At the r²SCAN+rVV10 level, initially clean m-HfO$_{2}$(001) after O → 2 Br exchange at 5.7 O/nm² (rearranged structure) (simulation cell with a 1.05 nm² cross-section parallel to the surface) (remark: a rebuilt layer, which a real surface needn't reach) shows a Bader charge state (average net charge) of newly added Br attached to 2 Hf of -0.63 e and an average Br–Hf distance for added Br with 2 bonded Hf neighbours of 2.745 Å.